Q: What does r2SCAN give for a Zn atom (bonded to 4 O at 1.92 to 2.07 Å) in amorphous In-Zn oxide (In:Zn = 1:2) (defect-free, quenched sample 5) (remark: such values missed their lab check; a learned potential made the glass)?
A: The nuclear quadrupole coupling constant C_Q of ⁶⁷Zn is 21.4 MHz and the quadrupole asymmetry parameter η is 0.66.

Task: estimate the r2SCAN result for a Zn atom (with a share of the trapped electrons; neighbours O at 1.98, 1.98 and 2.28 Å; nearest metal Ga at 2.38 Å; 2.39 Å from the defect) at interstitial H (charge -1; as a hydroxyl; nearest metals Ga at 2.3 Å, Zn at 2.4 Å, Zn at 2.6 Å, Zn at 2.7 Å and Zn at 2.9 Å) in gallium zinc oxide (amorphous, 1 Ga per 1 Zn) (remark: such values missed their lab check; a learned potential made the glass; metals trap two of the electrons).
Answer: nuclear quadrupole coupling constant C_Q of ⁶⁷Zn 27.2 MHz and quadrupole asymmetry parameter η 0.63

Task: estimate the r2SCAN result for a Zn atom (with a share of the trapped electrons; neighbours O at 1.92, 1.94 and 2.01 Å; nearest metal Zn at 2.47 Å; 4.43 Å from the defect) at interstitial H (charge -1; as a hydroxyl; nearest metals Ga at 2.2 Å, Ga at 2.5 Å, Zn at 2.6 Å, Zn at 2.6 Å and Zn at 2.9 Å) in gallium zinc oxide (amorphous, 1 Ga per 5 Zn) (remark: such values missed their lab check; a learned potential made the glass; it may ionize in a larger cell; metals trap two of the electrons, and in HSE06 such forms are almost never as stable as charge +1).
Answer: nuclear quadrupole coupling constant C_Q of ⁶⁷Zn -22.8 MHz and quadrupole asymmetry parameter η 0.78

Task: estimate the r2SCAN result for a Zn atom (bonded to 4 O at 1.98 to 2.09 Å) in amorphous In-Ga-Zn-O (In:Ga:Zn = 2:1:3) (quenched sample no. 7, free of defects) (remark: such values missed their lab check; a learned potential made the glass).
Answer: nuclear quadrupole coupling constant C_Q of ⁶⁷Zn -17.6 MHz and quadrupole asymmetry parameter η 0.74

Task: estimate the r2SCAN result for a Zn atom (bonded to 4 O at 1.92 to 1.99 Å) in amorphous In-Ga-Zn-O (In:Ga:Zn = 1:1:4) (quenched sample no. 6, free of defects) (remark: such values missed their lab check; a learned potential made the glass).
Answer: nuclear quadrupole coupling constant C_Q of ⁶⁷Zn 14.2 MHz and quadrupole asymmetry parameter η 0.43

Task: estimate the HSE06 on r²SCAN geometries result for a Zn atom (bonded to 4 O; to 5 O without the defect; 2.26 Å from the defect) at an O vacancy (charge +2; the missing O was bonded to 2 In and 2 Zn; nearest metals In at 1.8 Å, Zn at 2.0 Å, Zn at 2.3 Å, In at 3.0 Å and Ga at 3.3 Å) in amorphous In-Ga-Zn-O (In:Ga:Zn = 2:3:1) (remark: such values missed their lab check; a learned potential made the glass).
Answer: nuclear quadrupole coupling constant C_Q of ⁶⁷Zn 47.9 MHz

Task: estimate the r2SCAN result for a Zn atom (bonded to 4 O; 3.95 Å from the defect) at interstitial H (charge -1; as H on metal; nearest metals In at 1.7 Å, Ga at 1.8 Å, Ga at 2.5 Å, Zn at 3.1 Å and Ga at 3.4 Å) in amorphous In-Ga-Zn-O (In:Ga:Zn = 1:2:1) (remark: such values missed their lab check; a learned potential made the glass; usually not the lowest form at this charge; includes a lasting rearrangement of the glass).
Answer: nuclear quadrupole coupling constant C_Q of ⁶⁷Zn -22.8 MHz and quadrupole asymmetry parameter η 0.79

Q: What does LAK on r²SCAN geometries give for a Zn atom (bonded to 4 O; 2.97 Å from the defect) at an O vacancy with one H 4.6 Å away (charge -1; as H on metal; the missing O was bonded to 3 In and 1 Zn; the metals nearest to the vacant site are In at 1.7 Å, In at 2.3 Å, In at 2.5 Å, In at 2.5 Å and Zn at 3.5 Å) in indium zinc oxide (amorphous, 1 In per 1 Zn) (remark: such values missed their lab check; a learned potential made the glass; it may ionize in a larger cell; metals trap two of the electrons, and in HSE06 such forms are almost never as stable as charge +1; the sign means little, as η is near 1)?
A: The nuclear quadrupole coupling constant C_Q of ⁶⁷Zn is 15.7 MHz.

Q: What does LAK on r²SCAN geometries give for a Zn atom (bonded to 4 O; 3.56 Å from the defect) at an O vacancy (charge 0; the missing O was bonded to 2 In and 1 Zn; nearest metals Zn at 1.2 Å, In at 1.9 Å, In at 2.1 Å, Zn at 3.2 Å and Zn at 3.4 Å) in indium zinc oxide (amorphous, 1 In per 3 Zn) (remark: such values missed their lab check; a learned potential made the glass)?
A: The nuclear quadrupole coupling constant C_Q of ⁶⁷Zn is 13.4 MHz.

Q: What does LAK on r²SCAN geometries give for a Zn atom (bonded to 5 O; 2.79 Å from the defect) at an O vacancy holding one H (charge +1; as H on metal; the missing O was bonded to 2 Ga and 1 Zn; nearest metals Ga at 1.7 Å, Zn at 2.1 Å, Ga at 2.8 Å, Zn at 2.9 Å and In at 3.4 Å) in amorphous In-Ga-Zn-O (In:Ga:Zn = 2:1:2) (remark: such values missed their lab check; a learned potential made the glass; includes a lasting rearrangement of the glass)?
A: The nuclear quadrupole coupling constant C_Q of ⁶⁷Zn is -22.3 MHz.

Task: estimate the r2SCAN result for a Zn atom (bonded to 4 O at 1.89 to 2.06 Å) in amorphous In-Ga-Zn-O (In:Ga:Zn = 3:2:1) (quenched sample no. 6, free of defects) (remark: such values missed their lab check; a learned potential made the glass).
Answer: nuclear quadrupole coupling constant C_Q of ⁶⁷Zn -21.5 MHz and quadrupole asymmetry parameter η 0.72

Q: What does LAK on r²SCAN geometries give for a Zn atom (neighbours O at 1.89, 1.90 and 1.95 Å; nearest metal Zn at 2.83 Å; 2.84 Å from the defect) at an O vacancy (charge +2; the missing O was bonded to 4 Zn; nearest metals Zn at 2.2 Å, Zn at 2.6 Å, Zn at 2.8 Å, Ga at 3.1 Å and Zn at 3.3 Å) in gallium zinc oxide (amorphous, 1 Ga per 2 Zn) (remark: such values missed their lab check; a learned potential made the glass; includes a lasting rearrangement of the glass)?
A: The nuclear quadrupole coupling constant C_Q of ⁶⁷Zn is 45.7 MHz and the quadrupole asymmetry parameter η is 0.20.

Q: What does r2SCAN give for a Zn atom (bonded to 4 O at 1.92 to 2.00 Å) (the 2nd highest in coupling of 3 such) in indium zinc oxide (amorphous, 1 In per 5 Zn) (quenched sample no. 6, free of defects) (remark: such values missed their lab check; a learned potential made the glass)?
A: The nuclear quadrupole coupling constant C_Q of ⁶⁷Zn is -12.7 MHz and the quadrupole asymmetry parameter η is 0.77.

Task: estimate the r2SCAN result for a Zn atom (bonded to 4 O; 3.50 Å from the defect) at an O vacancy holding one H (charge -1; as H on metal; the missing O was bonded to 2 Ga and 2 Zn; nearest metals Ga at 1.6 Å, Ga at 2.1 Å, Zn at 2.4 Å, Zn at 3.3 Å and Zn at 3.4 Å) in gallium zinc oxide (amorphous, 2 Ga per 1 Zn) (remark: such values missed their lab check; a learned potential made the glass; metals trap two of the electrons; includes a lasting rearrangement of the glass; the sign means little, as η is near 1).
Answer: nuclear quadrupole coupling constant C_Q of ⁶⁷Zn 14.1 MHz and quadrupole asymmetry parameter η 0.99

Task: estimate the r2SCAN result for a Zn atom (bonded to 3 O; to 4 O without the defect; 2.32 Å from the defect) at interstitial H (charge -1; as a hydroxyl; nearest metals Zn at 2.3 Å, Zn at 2.3 Å, Zn at 2.6 Å, Zn at 2.7 Å and In at 2.8 Å) in amorphous In-Ga-Zn oxide (In:Ga:Zn = 1:3:6) (remark: such values missed their lab check; a learned potential made the glass; metals trap two of the electrons, and in HSE06 such forms are almost never as stable as charge +1).
Answer: nuclear quadrupole coupling constant C_Q of ⁶⁷Zn -14.8 MHz and quadrupole asymmetry parameter η 0.47

Task: estimate the LAK on r²SCAN geometries result for a Zn atom (bonded to 4 O; 3.91 Å from the defect) at an O vacancy (charge +2; the missing O was bonded to 3 In and 1 Zn; nearest metals Zn at 2.1 Å, In at 2.5 Å, In at 2.6 Å, In at 2.8 Å and Zn at 3.1 Å) in amorphous In-Ga-Zn-O (In:Ga:Zn = 5:1:3) (remark: such values missed their lab check; a learned potential made the glass; includes a lasting rearrangement of the glass).
Answer: nuclear quadrupole coupling constant C_Q of ⁶⁷Zn -22.2 MHz

Q: What does HSE06 on r²SCAN geometries give for a Zn atom (bonded to 5 O; 3.18 Å from the defect) at an O vacancy (charge +2; the missing O was bonded to 2 In and 1 Ga; nearest metals Ga at 2.3 Å, In at 2.5 Å, Zn at 2.6 Å, In at 2.9 Å and Zn at 3.2 Å) in amorphous InGaZnO4 generated with a cooling rate of 3 K/ps (remark: such values missed their lab check; a learned potential made the glass; includes a lasting rearrangement of the glass)?
A: The nuclear quadrupole coupling constant C_Q of ⁶⁷Zn is 21.3 MHz.

Q: What does LAK on r²SCAN geometries give for a Zn atom (bonded to 5 O; 3.92 Å from the defect) at an O vacancy (charge +2; the missing O was bonded to 2 In and 1 Zn; nearest metals Zn at 2.2 Å, In at 2.6 Å, In at 2.6 Å, Zn at 2.9 Å and In at 3.1 Å) in amorphous In-Ga-Zn-O (In:Ga:Zn = 3:1:2) (remark: such values missed their lab check; a learned potential made the glass)?
A: The nuclear quadrupole coupling constant C_Q of ⁶⁷Zn is 16.7 MHz.

Q: What does HSE06 on r²SCAN geometries give for a Zn atom (bonded to 5 O and 1 H; to 6 O without the defect; 2.05 Å from the defect) at interstitial H (charge -1; as H on metal; nearest metals Ga at 1.6 Å, Zn at 2.0 Å, Ga at 3.1 Å, Zn at 3.1 Å and Zn at 3.2 Å) in gallium zinc oxide (amorphous, 5 Ga per 1 Zn) (remark: such values missed their lab check; a learned potential made the glass; usually not the lowest form at this charge; includes a lasting rearrangement of the glass)?
A: The nuclear quadrupole coupling constant C_Q of ⁶⁷Zn is -14.7 MHz.

Q: What does LAK on r²SCAN geometries give for a Zn atom (bonded to 4 O; to 5 O without the defect; 2.47 Å from the defect) at an O vacancy holding two H (charge +2; as one H on metal and a hydroxyl; the missing O was bonded to 1 In and 2 Zn; nearest metals Zn at 1.7 Å, In at 2.1 Å, Zn at 2.5 Å, In at 3.4 Å and In at 3.5 Å) in indium zinc oxide (amorphous, 2 In per 1 Zn) (remark: such values missed their lab check; a learned potential made the glass; the sign means little, as η is near 1)?
A: The nuclear quadrupole coupling constant C_Q of ⁶⁷Zn is 26.5 MHz.

Task: estimate the LAK on r²SCAN geometries result for a Zn atom (bonded to 5 O; 3.05 Å from the defect) at interstitial H (charge -1; as a hydroxyl; nearest metals Zn at 2.4 Å, In at 2.6 Å, In at 2.7 Å, Ga at 2.9 Å and Zn at 2.9 Å) in amorphous In-Ga-Zn-O (In:Ga:Zn = 1:1:2) (remark: such values missed their lab check; a learned potential made the glass; it may ionize in a larger cell; metals trap two of the electrons, and in HSE06 such forms are almost never as stable as charge +1; includes a lasting rearrangement of the glass).
Answer: nuclear quadrupole coupling constant C_Q of ⁶⁷Zn 15.3 MHz

Q: What does LAK on r²SCAN geometries give for a Zn atom (bonded to 4 O; 3.99 Å from the defect) at an O vacancy holding one H (charge +1; as H on metal; the missing O was bonded to 3 In; nearest metals In at 2.0 Å, In at 2.3 Å, In at 2.3 Å, Zn at 3.0 Å and In at 3.4 Å) in indium zinc oxide (amorphous, 5 In per 1 Zn) (remark: such values missed their lab check; a learned potential made the glass)?
A: The nuclear quadrupole coupling constant C_Q of ⁶⁷Zn is 22.3 MHz.

Task: estimate the HSE06 on r²SCAN geometries result for a Zn atom (neighbours O at 1.87, 1.94, 1.98 and 2.01 Å; nearest metal In at 3.05 Å; 2.19 Å from the defect) at an O vacancy (charge +2; the missing O was bonded to 2 In, 1 Ga and 1 Zn; nearest metals Zn at 2.2 Å, Ga at 2.3 Å, In at 2.5 Å, In at 2.5 Å and Ga at 3.2 Å) in amorphous In-Ga-Zn-O (In:Ga:Zn = 4:1:1) (remark: such values missed their lab check; a learned potential made the glass; includes a lasting rearrangement of the glass).
Answer: nuclear quadrupole coupling constant C_Q of ⁶⁷Zn -21.8 MHz and quadrupole asymmetry parameter η 0.76

Task: estimate the LAK on r²SCAN geometries result for a Zn atom (bonded to 4 O; 2.41 Å from the defect) at interstitial H (charge -1; as a hydroxyl; nearest metals Zn at 2.4 Å, Zn at 2.4 Å, Zn at 2.4 Å, Ga at 2.6 Å and In at 2.7 Å) in amorphous In-Ga-Zn-O (In:Ga:Zn = 5:1:6) (remark: such values missed their lab check; a learned potential made the glass; it may ionize in a larger cell; metals trap two of the electrons, and in HSE06 such forms are almost never as stable as charge +1; includes a lasting rearrangement of the glass).
Answer: nuclear quadrupole coupling constant C_Q of ⁶⁷Zn -17.0 MHz

Q: What does HSE06 on r²SCAN geometries give for a Zn atom (bonded to 5 O; 3.82 Å from the defect) at an O vacancy holding one H (charge -1; as H on metal; the missing O was bonded to 2 Ga and 1 Zn; nearest metals Ga at 1.5 Å, Ga at 1.6 Å, Zn at 2.0 Å, Ga at 3.5 Å and Zn at 3.5 Å) in amorphous In-Ga-Zn-O (In:Ga:Zn = 1:3:2) (remark: such values missed their lab check; a learned potential made the glass; metals trap two of the electrons, and in HSE06 such forms are almost never as stable as charge +1)?
A: The nuclear quadrupole coupling constant C_Q of ⁶⁷Zn is -20.1 MHz.

Q: What does HSE06 on r²SCAN geometries give for a Zn atom (bonded to 4 O; 2.34 Å from the defect) at interstitial H (charge -1; as a hydroxyl; nearest metals In at 2.3 Å, Zn at 2.3 Å, Zn at 2.6 Å, In at 2.7 Å and In at 2.8 Å) in amorphous In-Ga-Zn-O (In:Ga:Zn = 3:1:1) (remark: such values missed their lab check; a learned potential made the glass; it may ionize in a larger cell; metals trap two of the electrons, and in HSE06 such forms are almost never as stable as charge +1)?
A: The nuclear quadrupole coupling constant C_Q of ⁶⁷Zn is -15.6 MHz.